formula & symmetry & system & theory & remark & energy relative to the Immm ordering [meV per atom] \\
\hline
Hf3SiO8 & Immm & Imm2 order & DFT (PBEsol) & - & -0.001 \\
orthorhombic ordered Sn0.75Si0.25O2 & #65 & - & rSCAN & doubtful: it includes the strain energy of another functional's geometry & -14.14 \\
orthorhombic ordered Hf0.75Ti0.25O2 & #65 & - & LAK & doubtful: it includes the strain energy of another functional's geometry & -1.146 \\
orthorhombic ordered Sn0.75Ge0.25O2 & #65 & - & PBE+D3(BJ) & doubtful: it includes the strain energy of another functional's geometry & -4.454 \\
orthorhombic ordered Ge0.75Si0.25O2 & #65 & - & MACE-MPA-0 (machine-learned potential) & - & -2.951 \\
Mg2ZnO3 & C2/c & - & DFT (PBE) & - & -0.341 \\
GeSi3O8 & Cmmm & - & DFT (PBEsol) & - & -2.787 \\
Co2NiSi6 & C2/m & C2/m order & r2SCAN meta-GGA & doubtful: it includes the strain energy of another functional's geometry & 1.252 \\
orthorhombic ordered Sn0.25Ge0.25Si0.5O2 & #47 & - & PET-MAD-S 1.6+D3(BJ) (machine-learned potential) & - & 17.89 \\
Cd2HgF6 & C2/c & - & DFT (PBEsol) & - & -0.020 \\